DFT results

Crystal & System & Functional & Remark & Result \\
\hline
amorphous SiO2 structure of typical density obtained via bond-switching moves & one HF molecule, at one cell's bottleneck, in a ring of 8 Si and 8 O atoms, centred 1.98 Å from the nearest atom of the undisturbed glass, closest contact H to O 1.60 Å & r2SCAN+rVV10 & not checked against measurements; the glass is a bond-switching model & barrier to permeation (highest point of the easiest path through the glass, relative to the free gas) 0.07 eV; barrier to diffusion (highest point of the easiest path through the glass, relative to the lowest site) 0.67 eV; zero-point correction to the barrier to permeation 0.08 eV \\
SnO2 with an amorphous structure & one H2 molecule & r2SCAN+rVV10 & not checked against measurements; a learned potential made the glass; for the intact gas, which may also react with the glass; in some cells a lower path may be missing & barrier to permeation (highest point of the easiest path through the glass, relative to the free gas, median over 5 cells) 1.97 eV; barrier to permeation with zero-point energy (highest point of the easiest path through the glass, relative to the free gas, median over 5 cells) 2.16 eV; barrier to diffusion (highest point of the easiest path through the glass, relative to the lowest site, median over 5 cells) 1.76 eV; barrier to diffusion with zero-point energy (highest point of the easiest path through the glass, relative to the lowest site, median over 5 cells) 1.79 eV \\
amorphous Y2Si2O7 & one N2 molecule & rev-vdW-DF2 on r2SCAN+rVV10 geometries & not checked against measurements; a learned potential made the glass; in some cells a lower path may be missing & barrier to permeation (highest point of the easiest path through the glass, relative to the free gas, median over 5 cells) 3.24 eV; barrier to diffusion (highest point of the easiest path through the glass, relative to the lowest site, median over 5 cells) 2.63 eV \\
GeSe with an amorphous structure & one N2 molecule, at one cell's bottleneck, in a ring of 10 Ge and 6 Se atoms, centred 2.32 Å from the nearest atom of the undisturbed glass, closest contact N to Se 2.79 Å & r2SCAN on r2SCAN+rVV10 geometries & not checked against measurements; a learned potential made the glass & barrier to permeation (highest point of the easiest path through the glass, relative to the free gas) 1.19 eV; barrier to diffusion (highest point of the easiest path through the glass, relative to the lowest site) 1.20 eV \\